Computed values

Compound	Space group	System	Theory	Remark	Result
rutile SnO₂	-	Ta–vacancy defect pair (Ta_Sn–v_Sn)	r2SCAN	Ta_Sn–v_Sn(+1) can rearrange into a lower defect; the host may rearrange around Ta_Sn–v_Sn(+1); the host may rearrange around Ta_Sn–v_Sn(0); Ta_Sn–v_Sn can rearrange into a lower defect	(1+/0) charge transition level above the VBM 0.40 eV
Ba(OH)Br	#62	substitutional N on the O site	r²SCAN with HSE06 band edges	-	(2+/1+) charge transition level above the VBM 1.40 eV; (2+/1+) charge transition level below the CBM 4.35 eV; (1+/0) charge transition level above the VBM 2.41 eV; (1+/0) charge transition level below the CBM 3.34 eV; (0/1−) charge transition level above the VBM 3.26 eV; (0/1−) charge transition level below the CBM 2.49 eV
NaSn₂(PO₄)₃	#167	interstitial O	HSE06	-	(1+/0) charge transition level above the VBM 1.27 eV; (1+/0) charge transition level below the CBM 4.09 eV; (0/2−) charge transition level above the VBM 3.62 eV; (0/2−) charge transition level below the CBM 1.74 eV
Hg3ZnS4	P-43m	Zn vacancy	r²SCAN+rVV10 with HSE06 band edges	further charges may be stable	(4+/2+) charge transition level above the VBM 0.36 eV; (4+/2+) charge transition level below the CBM 0.69 eV; (0/2−) charge transition level above the VBM 0.58 eV; (0/2−) charge transition level below the CBM 0.46 eV